Within GFN1-xTB (tight binding), AlGa2PAs2 (I-4m2) (uniaxial [100] strain of +1%) is found to have a total energy per atom referenced to zero strain of 0.595 meV per atom and a σ_uniaxial (tensile > 0) of 0.830 GPa.
RuPtO4 (Cmmm) (+1.2% (001) biaxial strain) was studied in HISS, where its total energy per atom referenced to zero strain equals 4.595 meV per atom and its average of the two in-plane principal stresses (tension taken as positive) equals 5.852 GPa.
Within MACE-MPA-0 (machine-learned potential), spinel CdIn2O4 (Fd-3m) (+2.4% biaxial strain in the (111) plane, other dimensions held) is found to have a total energy per atom referenced to zero strain of 14.13 meV per atom and an average of the two in-plane principal stresses (tension taken as positive) of 6.158 GPa.
Within GFN1-xTB (tight binding), InGa3N3As (Cm) (+2% biaxial strain in the (010) plane) is found to have a total energy per atom referenced to zero strain of 6.046 meV per atom and an average of the two in-plane principal stresses (tension taken as positive) of 2.925 GPa.
Within r²SCAN+rVV10, tetradymite-type Bi2Se2Te (+1.2% shear, axes [1-100] and [11-20]) is found to have a total energy per atom referenced to zero strain of 0.382 meV per atom and a shear stress of 0.331 GPa.
K4ZnSb2 (R-3m) (ε_biax = +2% in the (10-10) plane, all other strains zero) was studied in r²SCAN+D4, where its total energy per atom referenced to zero strain equals 3.723 meV per atom and its average of the two in-plane principal stresses (tension taken as positive) equals 0.671 GPa.
In6WO12 (R-3) (+3% (0001) biaxial strain) was studied in r²SCAN+D3(BJ)-ATM, where its total energy per atom referenced to zero strain equals 17.50 meV per atom and its average of the two in-plane principal stresses (tension taken as positive) equals 7.220 GPa.
ZrSn2S4Se2 (Cm) (+0.75% biaxial strain in the (010) plane) was studied in LDA, where its total energy per atom referenced to zero strain equals 0.608 meV per atom and its average of the two in-plane principal stresses (tension taken as positive) equals 0.548 GPa.
Within rVV10, Sn2GeSSe5 (P3m1) (+1.8% shear, axes [11-20] and [1-100]) is found to have a total energy per atom referenced to zero strain of 0.698 meV per atom and a shear stress of 0.488 GPa.
ordered InP0.25As0.25Sb0.5 (Pmm2) (+1% (001) biaxial strain) was studied in optPBE-vdW, where its total energy per atom referenced to zero strain equals 1.184 meV per atom and its average of the two in-plane principal stresses (tension taken as positive) equals 0.578 GPa.
Cu2HgSnS4 (I-42m) (-2.4% uniaxial strain along [100]) was studied in r2SCAN, where its total energy per atom referenced to zero strain equals 1.549 meV per atom and its σ_uniaxial (tensile > 0) equals -0.945 GPa.
Within vdW-DF2, SnGeSi6 (Pmm2) (+4.5% shear strain between [010] and [001]) is found to have a total energy per atom referenced to zero strain of 8.879 meV per atom and a shear stress of 2.661 GPa.
ordered Cs0.2K0.8H (C2/m) (-0.5% (001) biaxial strain) was studied in PBEsol, where its total energy per atom referenced to zero strain equals 0.112 meV per atom and its average of the two in-plane principal stresses (tension taken as positive) equals -0.151 GPa.
Cr3Ge (Pm-3n) (-4.5% biaxial strain in the (111) plane, other dimensions held) was studied in CHGNet 0.3.0 (machine-learned potential), where its total energy per atom referenced to zero strain equals 78.67 meV per atom and its average of the two in-plane principal stresses (tension taken as positive) equals -29.07 GPa.
C15 NbCr2 (uniaxial [001] strain of +1.6%) was studied in PET-OMat-S (machine-learned potential), where its total energy per atom referenced to zero strain equals 1.661 meV per atom and its σ_uniaxial (tensile > 0) equals 2.441 GPa.
orthorhombic BaTiO3 (+2.25% shear, axes [001] and [010]) was studied in PBEsol, where its total energy per atom referenced to zero strain equals 0.462 meV per atom and its shear stress equals 0.538 GPa.
Within r2SCAN, Be3MgSeTe3 (R3m) (uniaxial [0001] strain of -1.6%) is found to have a total energy per atom referenced to zero strain of 2.205 meV per atom and a σ_uniaxial (tensile > 0) of -1.861 GPa.
Within r²SCAN+rVV10, SrPb5Te6 (C2/m) (ε_biax = +4.5% in the (010) plane, all other strains zero) is found to have a total energy per atom referenced to zero strain of 39.68 meV per atom and an average of the two in-plane principal stresses (tension taken as positive) of 3.643 GPa.
Within PET-MAD-S 1.6 (machine-learned potential), AlBN2 (P3m1) (+0.5% (0001) biaxial strain) is found to have a total energy per atom referenced to zero strain of 0.741 meV per atom and an average of the two in-plane principal stresses (tension taken as positive) of 2.862 GPa.
Within PBEsol, InAlWO6 (P-31c) (+1% (0001) biaxial strain) is found to have a total energy per atom referenced to zero strain of 2.492 meV per atom and an average of the two in-plane principal stresses (tension taken as positive) of 3.598 GPa.
PbGe2Te3 (Cm) (+2% (001) biaxial strain) was studied in SevenNet-0 (machine-learned potential), where its total energy per atom referenced to zero strain equals 1.681 meV per atom and its average of the two in-plane principal stresses (tension taken as positive) equals 0.320 GPa.
Within r²SCAN+rVV10, InGa2Te2Se (Cm) (-1.5% (001) biaxial strain) is found to have a total energy per atom referenced to zero strain of 2.353 meV per atom and an average of the two in-plane principal stresses (tension taken as positive) of -0.807 GPa.
Mg2ZnO3 (I4/mmm) (+1.6% uniaxial deformation along [001], cell otherwise fixed) was studied in TM, where its total energy per atom referenced to zero strain equals 1.905 meV per atom and its σ_uniaxial (tensile > 0) equals 4.632 GPa.
pyrite-type MgO2 (-3% (001) biaxial strain) was studied in GAM, where its total energy per atom referenced to zero strain equals 16.36 meV per atom and its average of the two in-plane principal stresses (tension taken as positive) equals -9.018 GPa.